{"formula": "Ga₂AlPAs₂", "sg": "Imm2", "case": "+1.2% uniaxial strain along [001]", "xc": "GGA-PBE", "energy relative to the unstrained cell [meV/atom]": 0.776, "uniaxial stress, positive in tension [GPa]": 0.963}
{"formula": "Mg₄Zn₃O₇", "sg": "Imm2", "xc": "MACE-MPA-0+D3(BJ) (machine-learned potential)", "remark": "without LO-TO splitting", "top optical phonon [cm-1]": 573}
{"formula": "Hg₂BeSeTe₂", "sg": "I-4m2", "xc": "rSCAN", "remark": "doubtful: it includes the strain energy of another functional's geometry", "energy of formation [eV/atom]": -0.29}
{"formula": "B20 MnGe", "case": "-1.5% biaxial strain in the (001) plane", "xc": "GGA-PBEsol", "density [g/cm³]": 8.437, "mean distance to the nearest neighbour [Å]": 2.371, "shortest distance from Ge to its first shell of neighbours [Å]": 2.371, "longest distance from Ge to its first shell of neighbours [Å]": 2.902, "strain normal to the (001) plane [%]": 0.863}
{"formula": "Ga₃PAsSb", "sg": "P3m1", "case": "+1.5% biaxial strain in the (0001) plane", "xc": "PET-OMat-S (machine-learned potential)", "energy relative to the unstrained cell [meV/atom]": 4.364, "mean in-plane stress, positive in tension [GPa]": 1.786}
{"formula": "Zn", "sg": "Fm-3m", "xc": "GGA-PBEsol", "remark": "doubtful", "mean Fermi velocity [10⁵ m/s]": 13.96}
{"formula": "TiSiO₄", "sg": "Cmmm", "case": "-0.75% biaxial strain in the (010) plane", "xc": "PET-OMat-S (machine-learned potential)", "remark": "without LO-TO splitting", "top optical phonon [cm-1]": 842}
{"formula": "ordered Mo₀.₇₅W₀.₂₅S₂", "sg": "Imm2", "case": "+1.5% uniaxial strain along [001]", "xc": "PBE+D3(BJ)", "calculated band gap [eV]": 0.79}